{"formula": "intermetallic Y3NiSn5", "sg": "P31m, trigonal", "case": "indium substitutional on tin (In_Sn) (9-fold site), 1 out of 15", "xc": "PBEsol", "density of states within about 0.4 eV of the Fermi level [states/eV per atom]": 0.599}
{"formula": "GaAl5PAs2Sb3", "sg": "Cm, monoclinic", "xc": "PBEsol", "hole mass (harmonic mean over directions) [m_e]": 0.187, "energy of mixing from Ga6PAs2Sb3 and Al6PAs2Sb3 in the Cm structure [meV/atom]": 9.414}
{"formula": "ZnSrOTe(11-20) slab", "sg": "P63mc, hexagonal", "case": "4.2 Å thick film", "xc": "r2SCAN+D4", "surface energy [J/m²]": 0.52}
{"formula": "intermetallic Ir3Ni4", "sg": "I4/mmm, tetragonal", "case": "neutral vacancy on the iridium sublattice (V_Ir) (next to 8 Ir and 4 Ni), 35-atom host supercell", "xc": "PBEsol", "mean outward shift of the defect site's first shell of neighbours [Å]": -0.048, "largest shift of a host atom [Å]": 0.079}
{"formula": "PbBrI", "sg": "P-62m, hexagonal", "xc": "r2SCAN-L", "hole mass (harmonic mean over directions) [m_e]": 0.816}
{"formula": "YSiTe3", "sg": "P-31m, trigonal", "case": "isolated sheet, 3-layer slab", "xc": "v2-sregTM", "mean electron effective mass [electron masses]": 0.35}
{"formula": "strontium cadmium phosphide Sr3Cd2P4", "sg": "C2/m, monoclinic", "case": "(010)-oriented surface, 4.3 Å thick film", "xc": "HSE06", "calculated band gap [eV]": 0.85}
{"formula": "calcium zinc oxide Ca3ZnO", "sg": "R-3m, rhombohedral", "case": "aluminum substitutional on zinc (Al_Zn), 1 out of 7", "xc": "PBEsol", "density of states within about 0.4 eV of the Fermi level [states/eV per atom]": 0.612}
{"formula": "Ga2InAs2Sb(010) slab", "sg": "Cm, monoclinic", "case": "8.4 Å thick film", "xc": "r2SCAN", "calculated band gap [eV]": 1.24}
{"formula": "Ca4SnGeTe6", "sg": "C2/m", "xc": "r2SCAN", "volume [Å³ per atom]": 31.8}
{"formula": "intermetallic Ba2ZnIn", "case": "film, in (110) orientation,, approx. thickness 14 Å, Y instead of the outermost Ba", "xc": "HSE03", "calculated band gap [eV]": 0.00}
{"formula": "cadmium chromium fluoride CdCrF6", "sg": "R-3, rhombohedral", "case": "neutral cadmium on the chromium site (Cd_Cr), 32-atom host supercell", "xc": "r2SCAN+rVV10", "net spin moment of the cell [μB]": 4, "largest spin moment on one atom [μB]": 1.394}